Simulation summary

When Pu3NH5 (space group C2/c) is calculated with r²SCAN, the c-axis hole effective mass is 5.2 m0 and the effective hole mass parallel to b is 16 m0.

When ZnCuRhMg (space group F$\bar{4}$3m) is calculated with r²SCAN, the mean Bader effective charge Q$_{B}$ of Mg is 1.59 e, the mean Bader effective charge Q$_{B}$ of Rh is -1.30 e, the mean Bader effective charge Q$_{B}$ of Cu is -0.42 e and the mean Bader effective charge Q$_{B}$ of Zn is 0.13 e.